Simulation summary

formula, symmetry, functional, remark, result
Ca2NF, Fd-3m, r²SCAN, doubtful, direction-averaged hole mass mh (harmonic mean) 2.972 m_e
Au4Pb intermetallic, No. 139, v2-sregTM, -, electronic DOS in a window of about ±0.2 eV centered on the Fermi energy 0.333 states/eV per atom
TaGeSe2, No. 194, BEEF-vdW, -, electronic DOS in a window of about ±0.2 eV centered on the Fermi energy 0.478 states/eV per atom
MoZn5 intermetallic, No. 189, PBEsol+DMFT, -, largest lasting magnetic moment of any d shell in the paramagnetic regime 0.421 Bohr magnetons; largest equal-time local magnetic moment of any d shell 1.858 Bohr magnetons; mass enhancement m*/m 1.261